{"formula": "(0001)-oriented alpha-strontium orthophosphate surface", "sg": "R3̄m, rhombohedral", "case": "Sr termination above 3 O, from the bulk band edges", "xc": "HSE06 hybrid DFT", "VBM depth below vacuum [eV]": 5.38}
{"formula": "C12H8N4S4Zn", "sg": "C2/c", "case": "(100) surface, ending in S over CH, from the bulk band edges", "xc": "HSE06 hybrid DFT", "VBM depth below vacuum [eV]": 7.07}
{"formula": "(0 0 1)-oriented KNa₂P₃O₉ surface", "sg": "P1̄, triclinic", "case": "O termination above 2 O, from the bulk band edges", "xc": "r2SCAN meta-GGA", "VBM depth below vacuum [eV]": 7.00}
{"formula": "(101̄0)-oriented 10H-carborundum surface", "sg": "P3m1, trigonal", "case": "Si₂C₂ (out of Si₃C₃) termination above Si₄C₄, from the bulk band edges", "experiment": "SiC (cubic, F-43m): ionisation energy = 7 eV (photoemission threshold)", "xc": "HSE06 hybrid DFT", "VBM depth below vacuum [eV]": 6.16}
{"formula": "Al2O3", "sg": "Pbcn", "case": "(101) surface, ending in O over Al, from the bulk band edges", "xc": "HSE06 hybrid DFT", "VBM depth below vacuum [eV]": 8.48}
{"formula": "(1 0 0)-oriented CsSbClF₃ surface", "sg": "I4̄2m, tetragonal", "case": "a half layer of F termination above a half layer of F and Sb₂Cl, from the bulk band edges", "xc": "r2SCAN meta-GGA", "VBM depth below vacuum [eV]": 6.33}
{"formula": "Ag3TaTe4", "sg": "P-43m", "case": "(111) surface, ending in 3 Ag over 4 Te, from the bulk band edges", "xc": "HSE06 hybrid DFT", "VBM depth below vacuum [eV]": 6.27}
{"formula": "(1 1 1̄)-oriented CuGaTeSe surface", "sg": "Cc, monoclinic", "case": "Se termination above Ga, from the bulk band edges", "xc": "r2SCAN+rVV10", "VBM depth below vacuum [eV]": 5.04}
{"formula": "Rb4CdBr6", "sg": "R-3c", "case": "(01-12) surface, ending in half a plane of Rb over Br, from the bulk band edges", "xc": "HSE06 hybrid DFT", "VBM depth below vacuum [eV]": 5.28}
{"formula": "(1 1 2)-oriented Cu₄TiSe₄ surface", "sg": "I4̄2m, tetragonal", "case": "4 Cu termination above 4 Se, from the bulk band edges", "xc": "r2SCAN meta-GGA", "VBM depth below vacuum [eV]": 5.27}
{"formula": "(0 0 1)-oriented Bi₃TaO₇ surface", "sg": "C222₁, orthorhombic", "case": "O termination above O and BiTa, from the bulk band edges", "xc": "r2SCAN meta-GGA", "VBM depth below vacuum [eV]": 5.87}
{"formula": "(1 1 0)-oriented pre-perovskite lead titanium oxide surface", "case": "Pb termination above O, from the bulk band edges", "experiment": "PbTiO3 (P4mm): ionisation energy = 6.9 eV (valence band maximum relative to vacuum)", "xc": "HSE06 hybrid DFT", "VBM depth below vacuum [eV]": 5.57}
{"formula": "Cu2ZnSnSe2S2", "sg": "Fmm2", "case": "(100) surface, ending in Cu2S2 over ZnSnSe2, from the bulk band edges", "xc": "r2SCAN meta-GGA", "VBM depth below vacuum [eV]": 5.55}
{"formula": "CuMg4O5", "sg": "C2/m", "case": "(60-1) surface, ending in CuMg4O5 over CuMg4O5, from the bulk band edges", "xc": "HSE06 hybrid DFT", "VBM depth below vacuum [eV]": 5.37}
{"formula": "(1 1 1̄)-oriented magnesium metavanadate surface", "sg": "C2/c, monoclinic", "case": "O termination above V, from the bulk band edges", "xc": "r2SCAN meta-GGA", "VBM depth below vacuum [eV]": 8.89}
{"formula": "(1 0 0)-oriented strontium scandate surface", "sg": "Cmcm, orthorhombic", "case": "SrSc₂O₄ termination above SrSc₂O₄, from the bulk band edges", "xc": "r2SCAN meta-GGA", "VBM depth below vacuum [eV]": 5.39}